Compound & Symmetry & Case & Theory & Remark & Common logarithm of the vacancy content per matrix atom that puts half of the Ar in Ar–vacancy complexes at 100 °C & Common logarithm of the vacancy content per matrix atom that puts half of the Ar in Ar–vacancy complexes at 400 °C & Common logarithm of the vacancy content per matrix atom that puts half of the Ar in Ar–vacancy complexes at 800 °C \\
\hline
OsAl & Pm-3m & Ar trapped at a vacancy of Os & RPBE on rescaled r²SCAN geometries & not checked against measurements; the small cell strains the interstitial, raising its energy & -84.5 & -46.8 & -29.3 \\